First-principles data

Formula  Symmetry  System  Method  Result
CuHfSiAs  P4/nmm, #129  -  r²SCAN+rVV10  ρ 9.12 g/cc; decomposition energy ΔEd (compound minus competing phases) 2 meV/atom; cohesive energy Ec 5.29 eV/atom; total density of states (TDOS) at EF 0.15 per eV per atom
K2TeI4  P4/mmm, #123  treated as non-magnetic  r2SCAN  ρ 3.69 g/cc; cohesive energy Ec 2.29 eV/atom
Pb2InTl  R-3m, #166  -  PBEsol  square-wire resistivity ρ (w = 8 nm, T = 300 K) 26.8 μΩ-cm
AuSbI3Br  P2_1, #4  -  r2SCAN  formation energy from the elements -0.31 eV/atom
CdRb2Br4  I4/mmm, #139  -  r²SCAN+rVV10  magnetic moment per atom 0.00 Bohr magnetons per atom
CaLiAs  P4/nmm, #129  -  r²SCAN+rVV10  maximum zone-center phonon frequency without the nonanalytic correction 419 cm-1; wavenumber of the most intense Raman band 366 cm-1; Raman scattering efficiency of the strongest peak above 50 cm⁻¹ 348.1 10⁻⁹ per cm and steradian; Raman efficiency summed over all non-longitudinal modes above 50 cm⁻¹ 1392.5 10⁻⁹ per cm and steradian; area of the strongest Raman peak normalized to the total area above 50 cm⁻¹ (LO phonons omitted) 25 %
Ca3Au2Zn4Ga5  Immm  -  r2SCAN  formation energy from the elements -0.46 eV/atom
Ni3LaNaAs3O  P4/nmm, #129  -  r2SCAN  magnetic moment per atom 0.00 Bohr magnetons per atom